Sc5S2 (space group C2/c), anion: S
functional: r2SCAN
hydrolysis energy (forming H2S): -2.81 eV per H₂O

Sr2SiTe2S2 (space group P2_1/m), anion: S
functional: r2SCAN+rVV10
hydrolysis energy (forming H2S): -1.37 eV per H₂O

Bi4Se3S3 (space group Pmc2_1), anion: S
functional: r2SCAN+rVV10
hydrolysis energy (forming H2S): 0.32 eV per H₂O

Cd4SiS6 (space group Cc), anion: S
functional: HSE06
hydrolysis energy (forming H2S): -1.09 eV per H₂O